Computed values

Sc2Mg2Ag3Zn [P-4m2, tetragonal]; DFT-r2SCAN; electric field gradient Vzz at Sc -0.31 ×10²¹ V/m²; electric field gradient asymmetry η at the scandium nucleus 0.84; Sc quadrupolar coupling magnitude 1.65 MHz; Sc NQR frequency ν_NQR (highest line) 0.327 MHz; electric field gradient Vzz at Mg 0.11 ×10²¹ V/m²; electric field gradient asymmetry η at the magnesium nucleus 0.95
Na3Sr3Bi2P [P-62m, hexagonal]; r2SCAN+rVV10; electric field gradient Vzz at Na 0.46 ×10²¹ V/m²; electric field gradient asymmetry η at the sodium nucleus 0.55; Na quadrupolar coupling magnitude 1.16 MHz; Na NQR frequency ν_NQR (highest line) 0.611 MHz; electric field gradient Vzz at Sr 2.75 ×10²¹ V/m²; electric field gradient asymmetry η at the strontium nucleus 0.24
RbTlCaBr6 [P-31c, trigonal]; r2SCAN+rVV10; electric field gradient Vzz at Rb -0.63 ×10²¹ V/m²; electric field gradient asymmetry η at the rubidium nucleus 0.00; Rb quadrupolar coupling magnitude 2.03 MHz; Rb NQR frequency ν_NQR (highest line) 1.02 MHz; electric field gradient Vzz at Tl -1.82 ×10²¹ V/m²; electric field gradient asymmetry η at the thallium nucleus 0.00
NaZnFe2(PO4)3 [P212121, orthorhombic]; r2SCAN+U; electric field gradient Vzz at Na 0.61 ×10²¹ V/m²; electric field gradient asymmetry η at the sodium nucleus 0.98; Na quadrupolar coupling magnitude 1.53 MHz; Na NQR frequency ν_NQR (highest line) 0.880 MHz; electric field gradient Vzz at Zn 3.68 ×10²¹ V/m²; electric field gradient asymmetry η at the zinc nucleus 0.46
Na3Ag3MgBr8 [R-3m, rhombohedral]; r2SCAN+rVV10; electric field gradient Vzz at Na -0.155 ×10²¹ V/m²; electric field gradient asymmetry η at the sodium nucleus 0.69; Na quadrupolar coupling magnitude 0.390 MHz; Na NQR frequency ν_NQR (highest line) 0.210 MHz; electric field gradient Vzz at Ag 1.04 ×10²¹ V/m²; electric field gradient asymmetry η at the silver nucleus 0.45
HoFeSi [P4/nmm, tetragonal]; DFT-r2SCAN; electric field gradient Vzz at Fe -1.04 ×10²¹ V/m²; electric field gradient asymmetry η at the iron nucleus 0.00; electric field gradient Vzz at Si 0.88 ×10²¹ V/m²; electric field gradient asymmetry η at the silicon nucleus 0.00
Hf6Fe5Co [Immm]; DFT-r2SCAN; electric field gradient Vzz at Co -0.71 ×10²¹ V/m²; electric field gradient asymmetry η at the cobalt nucleus 0.26; Co quadrupolar coupling magnitude 7.24 MHz; Co NQR frequency ν_NQR (highest line) 1.54 MHz
Ca2OTe [P4/nmm, tetragonal]; DFT-r2SCAN; electric field gradient Vzz at O -1.45 ×10²¹ V/m²; electric field gradient asymmetry η at the oxygen nucleus 0.00; O quadrupolar coupling magnitude 0.901 MHz; O NQR frequency ν_NQR (highest line) 0.270 MHz; electric field gradient Vzz at Te -2.31 ×10²¹ V/m²; electric field gradient asymmetry η at the tellurium nucleus 0.00